At the PBE level, NbReS4 in R3m (1.5 GPa) shows a near-Fermi-level density of states (DOS, window half-width ≈ 0.2 eV) of 0.591 states/eV per atom, a spin polarization ratio near the Fermi energy of 16.43 % and a largest on-site spin moment of 0.252 μ_B.